Simulation summary

rev-vdW-DF2 gives the (100) surface of TaPd2Cu (I4/mmm) (5.8 Å film) a γ$_{surf}$ of 2.4 J/m2.
HSE06 gives the (100) surface of Pt2Pd3Zn2 (C2/m) (13.1 Å film) a computed VBM–CBM gap of 0.0 eV.
SevenNet-l3i5 (machine-learned potential) predicts that a substitutional Li impurity at the Mg site (Li$_\text{Mg}$) (13-fold site) in Mg$_{3}$Sc$_{4}$Cu (P4/mmm, tetragonal) (1 out of 12) (remark: doubtful: it relaxed to a cell whose proportions differ from the given one's by over 8%) has a ΔE$_{sub}$ of 0.5 eV.
PBEsol gives a substitutional Fe impurity at the In site (Fe$_\text{In}$) in B1 InP (25% Fe doping) a DOS within ~0.4 eV of E$_{F}$ of 0.681 states/eV per atom, a spin polarization around the Fermi energy of -28.40 %, a M$_{tot}$ per cell of 2.078 μB and a maximum local spin moment of 1.985 μB.
PBEsol gives BaSiF$_{6}$ (Fm$\bar{3}$m, cubic) a bulk modulus K of 49 GPa.
r2SCAN gives Cs$_{2}$ZnCl$_{4}$F (P4/mmm, tetragonal) an average volume per atom of 31 Å³/atom.
PBEsol gives a neutral vacancy on the Zn sublattice (V$_\text{Zn}$) in MnAgZn (P4/nmm, tetragonal) (24-atom simulation cell) (remark: doubtful) a DOS within ~0.4 eV of E$_{F}$ of 0.598 states/eV per atom, a spin polarization around the Fermi energy of -3.09 %, a M$_{tot}$ per cell of 0.348 μB and a maximum local spin moment of 1.066 μB.
TM gives MnWFeB$_{2}$ (Cmmm, orthorhombic) a DOS within ~0.4 eV of E$_{F}$ of 0.674 states/eV per atom, a spin polarization around the Fermi energy of -18.89 % and a maximum local spin moment of 1.556 μB.
PBEsol predicts that Rb$_{2}$CaZn$_{2}$SeS$_{3}$ (Cm, monoclinic) (remark: doubtful) has a harmonic mean of the directional hole effective masses of 0.659 m_e.
HSE06 predicts that a ScAu$_{4}$(001) slab (I4/m, tetragonal) (d$_{slab}$ = 4.0 Å) has a work function φ of 4.4 eV.
r2SCAN gives a neutral vacancy on the Hf sublattice (V$_\text{Hf}$) (15-fold site) in Hf$_{5}$AlSn$_{2}$ (C2/c, monoclinic) (32-atom simulation cell) a maximum host-atom displacement Δr$_{max}$ of 0.119 Å.
r2SCAN predicts that the (010) surface of YWO4 (C2/c) (16.4 Å film) has a γ$_{surf}$ of 0.8 J/m2.
PBEsol predicts that a HfNbCoSi$_{2}$(010) slab (C2/m, monoclinic) (d$_{slab}$ = 5.7 Å) has a work function φ of 4.4 eV.
PET-OMAD-S (machine-learned potential) gives Ta3TiVC5 (I4mm) an elastic tensor component C$_{44}$ of 126.8 GPa, a ν$_{VRH}$ of 0.254, a longitudinal wave velocity of the polycrystalline aggregate of 6.777 km/s, a polycrystalline transverse sound velocity of 3.894 km/s and an elastic Debye temperature θ$_{D}$ of 590.2 K.
r2SCAN gives a neutral vacancy on the Cd sublattice (V$_\text{Cd}$) (next to 3 S and 1 Te) in Cd$_{2}$Hg$_{3}$STe$_{4}$ (Cm, monoclinic) (30-atom simulation cell) a mean outward relaxation of the nearest neighbours around the defect of 0.110 Å and a maximum host-atom displacement Δr$_{max}$ of 0.325 Å.
PBEsol predicts that a substitutional Fe impurity at the Co site (Fe$_\text{Co}$) in Ru$_{3}$CoAl$_{4}$ (P4/mmm, tetragonal) (1 out of 4) has a DOS within ~0.4 eV of E$_{F}$ of 0.748 states/eV per atom.
PBEsol gives a substitutional Sb impurity at the W site (Sb$_\text{W}$) in WAl$_{12}$ (Im$\bar{3}$, cubic) (1 out of 4) a DOS within ~0.4 eV of E$_{F}$ of 0.334 states/eV per atom.
optB88-vdW gives an isolated sheet of TaSn$_{3}$SSe$_{7}$ (Pm, monoclinic) (2 layers thick) a DOS within ~0.2 eV of E$_{F}$ of 0.164 states/eV per atom.
r2SCAN gives a sheet of Ga2SeS (R3m) (1 layer) (remark: doubtful) an E$_{vac}$ − E$_{VBM}$ of 6.2 eV.
optB88-vdW gives Cs$_{2}$PdHgCl$_{6}$ (I4/mmm, tetragonal) (remark: doubtful: it includes the strain energy of another functional's geometry) an E$_{f}$ of -1.4 eV atom⁻¹.
r2SCAN predicts that a RbSmC$_{2}$O$_{6}$(001) slab (C2/c, monoclinic) (d$_{slab}$ = 13.3 Å) has a conduction band minimum below the vacuum level of 5.3 eV.
HSE06 predicts that a substitutional Sb impurity at the P site (Sb$_\text{P}$) in Al$_{7}$PAs$_{6}$ (Cm, monoclinic) (1 out of 5) has a computed maximum bandgap in the neighbourhood of the Fermi energy of 2.082 eV and a computed highest occupied to lowest unoccupied eigenvalue gap of 2.082 eV.
LDA predicts that HfFeB4 (Cmmm) has a DOS within ~0.4 eV of E$_{F}$ of 0.345 states/eV per atom.
r2SCAN+rVV10 gives beta-LiAlH$_{4}$ a computed maximum bandgap in the neighbourhood of the Fermi energy of 4.472 eV and a computed highest occupied to lowest unoccupied eigenvalue gap of 4.472 eV.
r2SCAN gives a FeCo$_{3}$Pd$_{3}$(100) slab (Imm2, orthorhombic) (d$_{slab}$ = 5.3 Å) (remark: doubtful: it includes the strain energy of another functional's geometry) a γ$_{surf}$ of 1.9 J/m2.
HISS gives a Sr$_{2}$MgSb$_{2}$(100) slab (Cmc2$_{1}$, orthorhombic) (d$_{slab}$ = 4.7 Å) (remark: doubtful: it includes the strain energy of another functional's geometry) a γ$_{surf}$ of 0.7 J/m2.
r2SCAN gives Al substituting for Mg in Mg2C3 (C2/m) (1 in 24) a cell length a of 4.703 Å, a lattice parameter b of 4.654 Å, a c-axis length of 5.104 Å, a ⟨d⟩ from the doped site to its 6 NNs of 2.236 Å and a relative change in volume per atom of -0.437 %.
HSE06 predicts that CsRbNa$_{2}$S$_{2}$ (P4mm, tetragonal) has a computed maximum bandgap in the neighbourhood of the Fermi energy of 3.342 eV and a computed highest occupied to lowest unoccupied eigenvalue gap of 3.342 eV.
HSE06 predicts that a NbNi$_{2}$Al$_{5}$(100) slab (I4/mmm, tetragonal) (d$_{slab}$ = 3.9 Å) has a work function φ of 4.4 eV.
r2SCAN gives Rh3BSn (P4/mbm) an average volume per atom of 14 Å³/atom.
PBEsol gives Mg$_{3}$AuZn$_{2}$ (P4/mmm, tetragonal) a bulk modulus K of 65 GPa.
PET-OMAD-S (machine-learned potential) predicts that neutral Sc on the Pd site (Sc$_\text{Pd}$) (site 4 of 5) in Sc$_{3}$Pd$_{12}$Sb (P4/mmm, tetragonal) (32-atom cell, μ$_{i}$ = μ$_{i}$(pure element)) has a ΔE$_{f}$ of -0.1 eV.